Computed values

Within r²SCAN+rVV10, In2AuTe (R-3m, rhombohedral) is found to have a reflectivity for light of wavelength 450 nm of 66 %, a reflectivity for light of wavelength 550 nm of 65 %, a reflectivity for light of wavelength 633 nm of 67 % and a reflectivity for light of wavelength 650 nm of 69 %.

Within r²SCAN+rVV10, Ag2CuSnSe3S (Cm) is found to have a reflectivity for light of wavelength 450 nm of 19 %, a reflectivity for light of wavelength 550 nm of 20 %, a reflectivity for light of wavelength 633 nm of 26 % and a reflectivity for light of wavelength 650 nm of 26 %.

ZnGaAl (I4mm) was studied in r²SCAN, where its reflectivity for light of wavelength 450 nm equals 90 %, its reflectivity for light of wavelength 550 nm equals 89 %, its reflectivity for light of wavelength 633 nm equals 86 % and its reflectivity for light of wavelength 650 nm equals 85 %.

PtRhLa (Imma, orthorhombic) was studied in r²SCAN, where its reflectivity for light of wavelength 450 nm equals 51 %, its reflectivity for light of wavelength 550 nm equals 56 %, its reflectivity for light of wavelength 633 nm equals 63 % and its reflectivity for light of wavelength 650 nm equals 65 %.